Compound	Space group	System	Method	Result
tetragonal CuMg<sub>2</sub>AlSe<sub>4</sub>	I-42m	F-on-Se substitution (FSe)	HSE06 hybrid DFT	transition level above valence band (+1/0) 2.10 eV; transition level below conduction band (+1/0) 0.61 eV; transition level above valence band (0/-1) 2.16 eV; transition level below conduction band (0/-1) 0.55 eV
tetragonal CaCu<sub>2</sub>O<sub>4</sub>	I4<sub>1</sub>/a	interstitial O (O<sub>i</sub>)	HSE06 hybrid DFT	transition level above valence band (+1/0) 0.58 eV; transition level below conduction band (+1/0) 1.69 eV